Calculated properties

## hexagonal SiC (4H, P6₃mc) containing 7.6×10²⁰ Ga atoms/cm³ in place of 1.56% of the Si atoms, uncharged dopants in a regular array, each on a hexagonal site next to 4 carbon atoms, r2SCAN lattice as before doping, 3m symmetry at the dopant, SOC ignored
DFT (r2SCAN) results
remark: not checked against measurements; another form is close in energy, and other methods may prefer it
Fermi level below the valence band edge (undoped host with as many holes in jellium): 0.134 eV

## InP (F-43m) with Ge replacing 3.12% of the P atoms (6.1×10²⁰ cm⁻³), periodic impurity array (q = 0), undoped r2SCAN+rVV10 latt. params., w/o SOC
DFT (r2SCAN) results
remark: not checked against measurements
Fermi level below the valence band edge (undoped host with as many holes in rigid bands): 0.175 eV
density of states at the Fermi level (undoped host with as many holes in rigid bands): 5.3e+21 per eV per cm³

## SiGe (F-43m) with B on 3.7% of the Si sites (8.7×10²⁰ cm⁻³), ordered alloy, periodic array of neutral dopants, at the undoped r2SCAN lattice, no spin-orbit coupling
LAK on r2SCAN geometries results
remark: not checked against measurements
Fermi level below the valence band edge (undoped host with as many holes in rigid bands): 0.321 eV
density of states at the Fermi level (undoped host with as many holes in rigid bands): 4.4e+21 per eV per cm³

## diamond-structure Ge (Fd-3m) in which In replaces 0.463% of the atoms (N_In = 2.0×10²⁰ cm⁻³), periodic dopants in charge state q = 0, undoped lattice parameters from r2SCAN, w/o SOC, CB edge taken as Ec(L)
TASK on r2SCAN geometries results
remark: not checked against measurements
Fermi level below the valence band edge (undoped host with as many holes in rigid bands): 0.170 eV
density of states at the Fermi level (undoped host with as many holes in rigid bands): 1.9e+21 per eV per cm³

## 3C-SiC crystal (F-43m) with 1.5×10²¹ gallium atoms per cubic centimeter incorporated on 3.12% of its silicon sites, periodically repeated neutral dopants, lattice constants fixed at the undoped r2SCAN values, no SOC
TASK on r2SCAN geometries results
remark: not checked against measurements
Fermi level below the valence band edge: 0.142 eV
Fermi level below the conduction band edge: 2.110 eV

## diamond (Fd-3m) with B_C defects at a concentration of 2.8×10²¹ cm⁻³ (site fraction 1.56%), periodically repeated neutral dopants, lattice constants fixed at the undoped r2SCAN values, no SOC
TASK on r2SCAN geometries results
remark: not checked against measurements
Fermi level below the valence band edge: 0.566 eV
Fermi level below the conduction band edge: 4.749 eV

## diamond-structure Si (Fd-3m) in which In replaces 0.463% of the atoms (N_In = 2.3×10²⁰ cm⁻³), periodically repeated neutral dopants, lattice constants fixed at the undoped r2SCAN values, no SOC
TASK on r2SCAN geometries results
remark: not checked against measurements
Fermi level below the valence band edge (undoped host with as many holes in rigid bands): 0.133 eV
density of states at the Fermi level (undoped host with as many holes in rigid bands): 2.7e+21 per eV per cm³

## SiGe (F-43m) with Tl on 3.12% of the Ge sites (7.3×10²⁰ cm⁻³), ordered alloy, periodic array of neutral dopants, at the undoped r2SCAN lattice, no spin-orbit coupling
LAK on r2SCAN geometries results
remark: not checked against measurements
Fermi level below the valence band edge (undoped host with as many holes in jellium): 0.289 eV

## InAs (F-43m) with Zn replacing 3.12% of the In atoms (5.6×10²⁰ cm⁻³), periodic impurity array (q = 0), undoped r2SCAN+rVV10 latt. params., w/o SOC
DFT (r2SCAN) results
remark: not checked against measurements
Fermi level below the valence band edge (undoped host with as many holes in jellium): 0.181 eV

## GaAs (F-43m) with Mg replacing 3.7% of the Ga atoms (8.1×10²⁰ cm⁻³), periodically repeated neutral dopants, lattice constants fixed at the undoped r2SCAN values, no SOC
TASK on r2SCAN geometries results
remark: not checked against measurements
Fermi level below the valence band edge (undoped host with as many holes in rigid bands): 0.263 eV
density of states at the Fermi level (undoped host with as many holes in rigid bands): 4.9e+21 per eV per cm³

## diamond-structure Si (Fd-3m) in which In replaces 1.56% of the atoms (N_In = 7.7×10²⁰ cm⁻³), periodically repeated neutral dopants, lattice constants fixed at the undoped r2SCAN values, no SOC
HSE06 on r2SCAN geometries results
remark: not checked against measurements
Fermi level below the valence band edge: 0.229 eV
Fermi level below the conduction band edge: 1.195 eV

## substitutional Ge_(1−x)B_x (Fd-3m, x = 3.12%, [B] = 1.4×10²¹ cm⁻³), periodic dopants in charge state q = 0, undoped lattice parameters from r2SCAN, w/o SOC, CB edge taken as Ec(L)
DFT (r2SCAN) results
remark: not checked against measurements
Fermi level below the valence band edge (undoped host with as many holes in rigid bands): 0.495 eV
density of states at the Fermi level (undoped host with as many holes in rigid bands): 4.8e+21 per eV per cm³

## SiGe (F-43m) with Al on 0.926% of the Ge sites (2.2×10²⁰ cm⁻³), ordered alloy, periodic array of neutral dopants, at the undoped r2SCAN lattice, no spin-orbit coupling
TASK on r2SCAN geometries results
remark: not checked against measurements
Fermi level below the valence band edge (undoped host with as many holes in rigid bands): 0.153 eV
density of states at the Fermi level (undoped host with as many holes in rigid bands): 2.2e+21 per eV per cm³

## 2H-WS2 (P63/mmc) with a substitutional N_S density of 5.7×10²⁰ cm⁻³ (1.56% of the S sublattice), bulk layered structure, periodically repeated neutral impurities, r2SCAN+rVV10 lattice of the pure host, spin-orbit coupling not included
TASK on r2SCAN+rVV10 geometries results
remark: not checked against measurements
Fermi level below the valence band edge: 0.273 eV
Fermi level below the conduction band edge: 1.546 eV

## InAs (F-43m) at 6.25% C occupancy of the As site (1.1×10²¹ C atoms per cm³), periodic impurity array (q = 0), undoped r2SCAN+rVV10 latt. params., w/o SOC
DFT (r2SCAN) results
remark: not checked against measurements
Fermi level below the valence band edge (undoped host with as many holes in rigid bands): 0.282 eV
density of states at the Fermi level (undoped host with as many holes in rigid bands): 6.3e+21 per eV per cm³

## Si3Ge in the P-4m2 structure with 6.25% substitution of Ge by Ga (7.5×10²⁰ cm⁻³), atomically ordered alloy, neutral dopants on a regular lattice, r2SCAN cell of the dopant-free crystal, SOC off
DFT (r2SCAN) results
remark: not checked against measurements
Fermi level below the valence band edge (undoped host with as many holes in jellium): 0.284 eV